First-principles data

murdochite-type Ni6MnO8
functional: r2SCAN+U
remark: without scattering by spins
lattice thermal conductivity along the a axis at 300 K from the Boltzmann transport equation with r2SCAN+U: 16.74 W/m·K
r2SCAN+U phonon thermal conductivity in the b direction at 300 K from the Boltzmann transport equation: 16.74 W/m·K
r²SCAN+U Boltzmann transport lattice thermal conductivity κ_lat along [001] at 300 K: 16.74 W/m·K
largest eigenvalue of κ_lat (r2SCAN+U, phonon BTE, T = 300 K): 16.74 W/m·K
average κ_L at 300 K without isotope scattering (r2SCAN+U, phonon BTE): 17.04 W/m·K